DFT results

We ran r²SCAN on V_O near the interfaces of SiO2 on the two polar faces of 4H-SiC (2.6 Å into the amorphous SiO2 from interface 1, the Si face, (0001), of 4H-SiC against SiO2, at a site bonded to 2 Si) (remark: one site in one model; the carrier is trapped on other atoms nearby; not converged with the cell's size; the same calculation in HSE06 missed its lab check) and found that its effective correlation energy U (charge +1) is -0.74 eV.
We ran HSE on an interstitial O2 molecule in amorphous InGaZnO4 (at a site beside a void where it rests at charge 0 as a triplet O2 molecule, with O bonded to In at 2.62 Å, and O bonded to no metal) (remark: a learned potential made the glass; not checked against measurements, and a related check on crystals missed; one site in one model; includes a lasting rearrangement of the glass) and found that its effective correlation energy U is -0.09 eV.